Simulation summary

We ran r²SCAN0 on Al₂InTlPo₄ [No. 97] (remark: doubtful: it includes the strain energy of another functional's geometry) and found that its enthalpy of mixing ΔH_mix from the I4/mcm end members TlAlPo₂ and InAlPo₂ is 1.182 meV per atom.